Calculated properties

Q: What does r2SCAN give for an O atom (bonded to 2 In and 1 Ga; 3.10 Å from the defect) at an O vacancy holding one H (charge +1; as H on metal; the missing O was bonded to 1 In and 2 Ga; nearest metals Ga at 1.6 Å, In at 2.2 Å, Ga at 2.8 Å, In at 3.4 Å and Ga at 3.6 Å) in a-In-Ga-O (cation ratio In:Ga = 1:1) (remark: not checked against measurements; a learned potential made the glass; includes a lasting rearrangement of the glass; without the cell's charged background, about 0.2 eV higher per unit of positive charge; with the core hole its sign may differ)?
A: The O 1s binding energy shift without final-state effects, relative to the O average in the defect-free film is -0.34 eV and the initial-state contribution to the O 1s binding energy shift, referenced to the same atom with no defect present is -0.02 eV.